First-principles data

With TASK, we obtain for H_i near the m-HfO<sub>2</sub>(001)/a-SiO<sub>2</sub> interface (in monoclinic-phase HfO<sub>2</sub> at 5.6 Å from interface 2, the +1 state bonding to 1 O and the -1 state to 3 Hf) (remark: one site in one model; its depth differs with its charge; the same calculation in HSE06 missed its lab check) a CTL (+1/-1) relative to the m-HfO<sub>2</sub> VBM of 3.53 eV.